First-principles data

With DD-PBE0 on HSE06 geometries, we obtain for the Tiᵢ defect in 4H-silicon carbide (4H polytype, charge +3, spin 1/2, about Cs symmetry, nucleus: C with 4 Si at 1.84 to 1.89 Å, 3.92 Å from the atom with the most spin) an isotropic HFCC for ¹³C of 11.4 MHz, a dipolar part of the ¹³C hyperfine interaction, (A∥ − A_iso)/2 of 1.33 MHz and a ∫(ρ↑ − ρ↓) dV over the atom's Voronoi cell of 0.011 electrons.